First-principles data

compound, symmetry, system, theory, maximum power factor per unit relaxation time (PF/τ) at 300 K [×10¹⁰ W/(m K² s)], maximum power factor per unit relaxation time (PF/τ) at 600 K [×10¹⁰ W/(m K² s)], maximum power factor per unit relaxation time (PF/τ) at 900 K [×10¹⁰ W/(m K² s)]
SrPt4As6, C2/c, holes, HSE06+SOC, 15, 34, 45
Sc4GeTe4, C2/m, electrons, HSE06+SOC, 4.0, 14, 25